InGaZnO4 (indium gallium zinc oxide) in No. 10, Zn_Ga–V_O pair, Ga and Zn ordered in rows, charge +1, on the O site with 2 Ga at 1.88 to 2.15 Å and 2 Zn at 1.97 Å, atom: O with 1 Zn at 1.94 Å and 3 In at 2.19 to 2.22 Å, 1.9 Å from the defect | PBEsol ΔSCF on r2SCAN geometries (remark: such values missed their lab check) | O 1s BE shift referenced to the same crystallographic site in the pristine host: 0.20 eV | O 1s BE shift referenced to the mean over O sites in the pristine host: 0.07 eV
α-cristobalite SiO2(101) with 4.9 F atoms per nm², etch step (*O)SiF3 + *Si-F → *O-*Si + SiF4(g) (SiF4 leaving, with a neighbour's F; once the site has reacted with 2 HF), 1.63 nm² slab cell | rev-vdW-DF2//r2SCAN+rVV10 (remark: r2SCAN+rVV10 missed its lab check on barriers; a lower path may exist) | reaction barrier: 2.95 eV | E_a,rev (from the adsorbed products): 0.41 eV
o-hafnium(IV) oxide in No. 29, Cd_Hf | DD-RSH-CAM (remark: this charge state isn't settled) | nearest-neighbour Cd–O distance, charge state +2: 2.15 angstrom | magnitude of the Cd displacement from its lattice site for defect charge +2: 0.12 angstrom
thermal ALD of Mo on Mo(321) from Mo(N(CH3)2)4, then O3, then H2, doses: 10 Pa for 2 s then 100 Pa for 10 s then 100 Pa for 10 s, with 5 s purges | a mean-field microkinetic model on rev-vdW-DF2 (worse than guessing on published processes) (remark: this model missed its lab check; every site acts as a step edge in the model; the model has no sink for the precursor's carbon, so any that stays limits growth; no sign that the precursor is stable; saturation is unsure, as dense layers rebuild the surface; rests on which adsorbates are assumed to crowd each other; the precursor may go on decomposing, so the real window may end far lower; the film may be impure; by-products leave only because the model's crowding weakens their binding) | ALD process window, max. temperature (50–400 °C scanned): 400 °C
Ru(0001)-(2×2)-O (0.25 ML, hcp sites), inhibitor layer of aniline (bound by aniline → C6H6N* + ½ H2), in-plane cell area 1.76 nm² | RPBE//r2SCAN+rVV10 (remark: r2SCAN+rVV10 missed its lab check on layers' densities and losses) | stepwise reaction energy per added molecule for a coverage increase from 0 to 0.6 molecules/nm²: 0.44 eV | stepwise reaction energy per added molecule for a coverage increase from 0.6 to 1.1 molecules/nm²: 0.53 eV | stepwise reaction energy per added molecule for a coverage increase from 1.1 to 1.7 molecules/nm²: 0.60 eV | stepwise reaction energy per added molecule for a coverage increase from 1.7 to 2.3 molecules/nm²: 0.80 eV | stepwise reaction energy per added molecule for a coverage increase from 2.3 to 2.8 molecules/nm²: 0.82 eV | stepwise reaction energy per added molecule for a coverage increase from 2.8 to 3.4 molecules/nm²: 0.23 eV
bare W(110), reaction AlMe2(OiPr) → AlC4H10O* + CH3* (AlMe2(OiPr) = isopropoxodimethylaluminium) at a full inhibitor layer of (dimethylamino)trimethylsilane (bound by SiMe3(NMe2) → SiC5H14N* + ½ H2; 2.0 per nm²), 1.48 nm² cell | rev-vdW-DF2//r2SCAN+rVV10 (remark: not checked against measurements; from a constrained structure, not a true saddle; the top may be a constrained point on the way into the layer) | TS energy relative to separated reactants: 0.57 eV | ΔE_TS, inhibited minus uninhibited surface, each at its best site: 3.12 eV
diamond cubic Si in Fd-3m, V on Si's site, charge -1, 2 unpaired electrons, no free-carrier scattering | HSE06 (partly with r2SCAN force constants) + T-matrix and Boltzmann transport (remark: the same calculation in r2SCAN missed its lab check on dopants that give free carriers; leaves out scattering by the defect's spin or reorientation; from a small supercell, whose images affect the defect strongly) | defect concentration for a 10% reduction in lattice thermal conductivity at 300 K: 4.7e+18 per cm³ | defect concentration for a 50% reduction in lattice thermal conductivity at 300 K: 1e+20 per cm³